{"compound": "Ba3AlSnF5", "space_group": "No. 160", "system": "element: F, temperature: 800, vacancies: 0", "method": "PET-MAD, by classical dynamics", "remark": "the mean slope of a curved Arrhenius plot", "activation energy of fluorine self-diffusion in the pristine crystal from universal-potential molecular dynamics [eV]": 0.40}
{"compound": "NaLuF4", "space_group": "P4/mmm", "system": "element: F, temperature: 800, vacancies: 0", "method": "PET-MAD, by classical dynamics", "activation energy of fluorine self-diffusion in the pristine crystal from universal-potential molecular dynamics [eV]": 0.36}